Computed values

Zn-site Mg near the a-HfO2/a-InGaZn4O7 interface, 2.3 Å into the amorphous InGaZn4O7 from interface 1 by HISS (remark: one site in one model; shallow levels aren't counted) => stable charge across the gap of amorphous InGaZn4O7 0.00 e
V_O–F complex near the a-Al2O3/a-InGaZn4O7 interface, 6.4 Å into the amorphous InGaZn4O7 from interface 1 by HSE06 hybrid DFT (remark: one site in one model; shallow levels aren't counted) => stable charge across the gap of amorphous InGaZn4O7 1 e